Computed values

r2SCAN with a full core hole run on amorphous gallium-zinc oxide (1:1 Ga:Zn), O atom (neighbours Ga at 1.84 Å (which has 4 O), Ga at 1.86 Å (4 O), Ga at 1.94 Å (3 O); 3.18 Å from the defect) at an O vacancy (charge 0; the missing O was bonded to 2 Ga and 1 Zn; nearest metals Zn at 1.6 Å, Ga at 1.6 Å, Ga at 2.7 Å, Zn at 3.7 Å and Ga at 3.7 Å), 1 eV broadening, energy scale calibrated to ZnO's measured peak (remark: such values missed their lab check; a learned potential made the glass) finished: X-ray absorption onset E_onset at the O K edge (0.25 Mb criterion) = 532.96 eV, spectral centroid Ec of the oxygen K-edge absorption in the range 528 to 548 eV = 539.02 eV, energy of the 1st of 3 peaks in the oxygen K-edge X-ray absorption spectrum = 535.2 eV, photon energy of O K-edge absorption peak 2 of 3 = 537.7 eV, O K-edge absorption peak energy (3rd of 3 peaks) = 545.6 eV